{"formula": "zirconium trisulphide (ZrS3)", "sg": "Cmcm", "case": "P_S defect, 8g site at (0.2, 0.91, 0.25)", "xc": "r2SCAN+rVV10 with HSE06 band edges", "ZPL (h⁺ capture at q = -1) [eV]": 1.18, "lattice relaxation energy for hole capture by the -1 charge state [eV]": 0.23, "average phonon energy for hole capture in charge state -1 [meV]": 33, "Huang–Rhys factor S (lower bound, hole capture, q = -1)": 7.0, "crossing-point barrier for nonradiative multiphonon hole capture by the center in charge state -1 [eV]": 0.99, "PL band maximum ħω_max for radiative capture of a VBM hole in charge state -1 [eV]": 0.95}
{"formula": "dihafnium nitride (Hf2N)", "sg": "Pnnm", "case": "(100)-oriented surface, a half-occupied layer of N termination above Hf", "xc": "r2SCAN meta-GGA", "half the trace of the surface stress tensor (tensile positive) [N/m]": 1.1}
{"formula": "CsTeSe3", "sg": "P2_1/c", "case": "O_Se defect, site 4e, (x, y, z) = (0.12, 0.6, 0.47), μ limit with the lowest defect E_form", "xc": "r2SCAN+rVV10 with HSE06 band edges", "remark": "further charges may be stable", "midgap formation energy [eV]": 1.13}
{"formula": "Zn5Al3 (110) surface", "sg": "Cmmm", "case": "a half-occupied layer of Zn termination above ZnAl", "xc": "r2SCAN meta-GGA", "E_vac − EF [eV]": 4.21}
{"formula": "GeSiTe3 (10-11) surface", "sg": "P-31m", "case": "Te termination above Ge", "xc": "r2SCAN+rVV10", "half the trace of the surface stress tensor (tensile positive) [N/m]": 0.2}
{"formula": "Cu2HgSiSe4", "sg": "Pmn2_1", "case": "Nd_Hg defect, at the chemical potential limit most favorable to the defect", "xc": "r2SCAN with HSE06 band edges", "midgap formation energy [eV]": 1.26}
{"formula": "Zr2Cr4Si5", "sg": "Ibam", "case": "neutral Va_Zr defect, under zirconium-rich conditions", "xc": "r2SCAN meta-GGA", "defect formation enthalpy ΔHf [eV]": 2.94}
{"formula": "NbFeSb", "sg": "F-43m", "case": "self-trapped hole", "xc": "r2SCAN meta-GGA", "remark": "no self-trapped carrier was found", "stabilisation energy of the self-trapped state [eV]": 0.00}
{"formula": "low quartz (silicon(IV) oxide)", "case": "nearest-neighbor Mg_Si–Li_i pair", "xc": "HSE06 hybrid DFT", "E(0/1+) - E_VBM [eV]": 1.14, "E_CBM - E(0/1+) [eV]": 6.64, "E(1-/0) - E_VBM [eV]": 2.00, "E_CBM - E(1-/0) [eV]": 5.78}
{"formula": "Ti3Bi2 (10-11) surface", "sg": "R-3m", "case": "Bi termination above Ti", "xc": "r2SCAN meta-GGA", "E_vac − EF [eV]": 4.13}
{"formula": "NiCu2Zn", "sg": "P4/mmm", "case": "neutral Va_Zn defect, under zinc-rich conditions", "xc": "r2SCAN meta-GGA", "defect formation energy without geometry optimisation [eV]": 2.00, "net magnetic moment change Δμ [Bohr magnetons]": 0.0}
{"formula": "cotunnite (PbCl2)", "sg": "Pnma", "case": "(100) surface, ending in Cl over Pb and Cl, from the bulk band edges", "xc": "r2SCAN+rVV10", "ionization potential [eV]": 7.59}
{"formula": "RbSO2F", "sg": "P21/m", "case": "(11-1) surface, ending in O over SF", "xc": "r2SCAN meta-GGA", "surface energy per unit area [J/m^2]": 0.13}
{"formula": "ilmenite-type CuVO3 (10-11) surface", "sg": "R-3", "case": "O termination above Cu, from the bulk band edges", "xc": "r2SCAN meta-GGA", "EA [eV]": 4.72}
{"formula": "Mg2CoRh5B2", "sg": "P4/mbm", "case": "dilute limit of P doping", "xc": "r2SCAN meta-GGA", "remark": "it replaces Co", "enthalpy of dissolution per solute atom at saturation [eV]": -0.71, "volume change ΔV [Å³ per solute atom]": -2.7}
{"formula": "orthorhombic stannous sulfide", "sg": "Pnma", "case": "H_i defect", "xc": "r2SCAN+rVV10 with HSE06 band edges", "E(1-/1+) - E_VBM [eV]": 0.91, "E_CBM - E(1-/1+) [eV]": 0.26}
{"formula": "type-II clathrate germanium", "case": "Ge_i defect, at the chemical potential limit most favorable to the defect", "xc": "r2SCAN with HSE06 band edges", "remark": "further charges may be stable", "defect formation energy at the valence band maximum (q = +2) [eV]": 0.43, "defect formation energy at the valence band maximum (q = +1) [eV]": 1.69, "defect formation energy at the valence band maximum (q = 0) [eV]": 2.59}
{"formula": "celestine (strontium sulphate)", "case": "N_O defect, defect on 8d at 0.08, 0.02, 0.81, under the growth conditions where it forms most easily", "xc": "r2SCAN with HSE06 band edges", "defect formation energy at the valence band maximum (q = +3) [eV]": 1.21, "defect formation energy at the valence band maximum (q = +2) [eV]": 0.69, "defect formation energy at the valence band maximum (q = +1) [eV]": 2.03, "defect formation energy at the valence band maximum (q = 0) [eV]": 3.62, "defect formation energy at the valence band maximum (q = -1) [eV]": 6.34}
{"formula": "(Ag0.375Cu0.625)2CdSiS4", "sg": "Pmn2_1", "case": "random substitutional alloy", "xc": "r2SCAN meta-GGA", "volume [Å³/atom]": 20.2}
{"formula": "monoclinic gadolinium sesquioxide (100) surface", "case": "GdO termination above O, from the bulk band edges", "xc": "r2SCAN meta-GGA", "EA [eV]": 0.47, "experiment": "Gd2O3 (Ia-3): electron affinity = 2.5 eV"}
{"formula": "cubic scandium(III) fluoride (110) surface", "case": "a half-occupied layer of F termination above ScF", "xc": "r2SCAN meta-GGA", "outward displacement of the outermost F atoms relative to the slab centre [Å]": 0.33}
{"formula": "CaAgP", "sg": "P-62m", "case": "Va_Ca defect", "xc": "r2SCAN with HSE06 band edges", "E(1-/0) - E_VBM [eV]": 0.02, "E_CBM - E(1-/0) [eV]": 0.13, "E(2-/1-) - E_VBM [eV]": 0.09, "E_CBM - E(2-/1-) [eV]": 0.06}
{"formula": "MgZn3Se4", "sg": "I-42m", "case": "N_Se defect, at the chemical potential limit most favorable to the defect", "xc": "r2SCAN with HSE06 band edges", "remark": "further charges may be stable", "midgap formation energy [eV]": 1.76}
{"formula": "Mg3TeO6", "sg": "R3", "case": "interstitial Mg", "xc": "HSE06 hybrid DFT", "remark": "further charges may be stable", "E(0/2+) - E_VBM [eV]": 3.83, "E_CBM - E(0/2+) [eV]": 1.21}